DFT results

(110) face of silicon in which every outermost atom carries one hydrogen atom, HfCl4 adsorbed, supercell area 1.25 nm², p_gas = 10 Pa by transition-state theory on rev-vdW-DF2//r2SCAN+rVV10 (remark: not checked against measurements) → log10 of the equilibrium site occupancy (fraction of sites) by the intact molecule at 250 °C, neglecting reactions -9.6
clean c-TaN(100), distorted, H2O adsorbed on a full inhibitor layer of butylphosphonic acid (bound by BuPO3H2 → PC4H10O3* + ½ H2; 5.2 per nm²), supercell area 1.54 nm², p_gas = 10 Pa by transition-state theory on r2SCAN+rVV10 (remark: this method missed its lab check on layers' densities and losses; the ideal slab's distortion is peculiar to this cell; the reference surface relaxed to a lower form) → log10 of the equilibrium site occupancy (fraction of sites) by the intact molecule at 250 °C, neglecting reactions -7.8